Calculated properties

Formula	Theory	Remark	Result
C_S defect in a free-standing 2H-MoS2 monolayer	rev-vdW-DF2	not checked against measurements	formation energy when neutral (from graphite and α-S) 3.74 eV
1T-PtSe2 (monolayer, free-standing), defect: Li adatom	HSE06	a hybrid suits the metal reservoir poorly; not checked against measurements	formation energy when neutral (from bcc Li) -0.44 eV
Zn on Sn's site in free-standing monolayer 1T-SnSe2	rev-vdW-DF2	a lower bound, as the guest's own compounds aren't counted; not checked against measurements	formation energy when neutral (Sn-rich, with Zn from hcp Zn) 0.86 eV; formation energy when neutral (Se-rich, with Zn from hcp Zn) 0.05 eV
2% biaxially tensile-strained free-standing ML 2H-WSe2 containing one W_Se defect	rev-vdW-DF2	not checked against measurements	formation energy when neutral (from bcc W and solid Se) 5.97 eV; formation energy when neutral (W-rich) 5.25 eV; formation energy when neutral (Se-rich) 7.42 eV
Fe atom at an interstitial site inside a suspended 2H-MoSe2 monolayer	r2SCAN+rVV10	the same atoms are lower as another defect; not checked against measurements	formation energy when neutral (from bcc Fe) 3.47 eV
F_S defect in a free-standing 2H-WS2 monolayer	rev-vdW-DF2	not checked against measurements	formation energy when neutral (from F2 gas and α-S) -0.06 eV
P substitutional at the S site of freestanding single-layer 1T-HfS2	HSE06	not checked against measurements	formation energy when neutral (from black P and α-S) 3.12 eV
Mn on Zr's site in free-standing monolayer 1T-ZrSe2	rev-vdW-DF2	not checked against measurements	formation energy when neutral (from α-Mn and hcp Zr) 3.30 eV
Bi_Cl defect in a free-standing BiOCl monolayer	rev-vdW-DF2	not checked against measurements	formation energy when neutral (from solid Bi and Cl2 gas) 4.21 eV
Sn adsorbed on free-standing single-layer 2H-MoTe2	rev-vdW-DF2	not checked against measurements	formation energy when neutral (from α-Sn) 2.11 eV
1T-PtS2 (monolayer, free-standing), defect: Bi adatom	r2SCAN+rVV10	depends on the cell's size; not checked against measurements	formation energy when neutral (from solid Bi) 1.73 eV
F on N's site in free-standing monolayer h-BN	HSE06	depends on the cell's size; a lower bound, as the guest's own compounds aren't counted; not checked against measurements	formation energy when neutral (B-rich, with F from F2 gas) -0.49 eV; formation energy when neutral (N-rich, with F from F2 gas) 2.18 eV
OH on Se's site in free-standing monolayer PdSe2 (pentagonal)	rev-vdW-DF2	not checked against measurements	formation energy when neutral (from O2 gas, H2 gas and solid Se) -0.50 eV